{"formula": "Cd2HgZnS4", "sg": "R3m, rhombohedral", "case": "under uniaxial strain of +1% in the [1-100] direction", "xc": "DSH+SOC", "calculated lowest direct band-gap energy E_dir [eV]": 1.927}
{"formula": "SnFBr", "sg": "C2/m", "xc": "DD-PBE0", "calculated lowest direct band-gap energy E_dir [eV]": 3.507}
{"formula": "BaSr5SPo3Te2", "sg": "Cm, monoclinic", "xc": "mBJ", "calculated lowest direct band-gap energy E_dir [eV]": 2.327}
{"formula": "NaAgTe", "sg": "P4/nmm", "xc": "HSE06 hybrid DFT", "calculated lowest direct band-gap energy E_dir [eV]": 1.227}
{"formula": "In2Al4P3Sb3", "sg": "P3m1, trigonal", "xc": "HSE06 hybrid DFT", "calculated lowest direct band-gap energy E_dir [eV]": 0.246}
{"formula": "SrAg2S2", "sg": "I4_1/amd, tetragonal", "case": "under uniaxial strain of +2% in the [110] direction", "xc": "M08-SO", "calculated lowest direct band-gap energy E_dir [eV]": 4.775}
{"formula": "BeHgZnS3", "sg": "Imm2, orthorhombic", "case": "ε_biax = +0.75% in the (100) plane", "xc": "WC", "calculated lowest direct band-gap energy E_dir [eV]": 1.132}
{"formula": "RbCd3ZnPAs2", "sg": "Pmm2, orthorhombic", "case": "in the unit cell of RbMg3ZnPAs2", "xc": "DFT (PBEsol)", "calculated lowest direct band-gap energy E_dir [eV]": 0.182}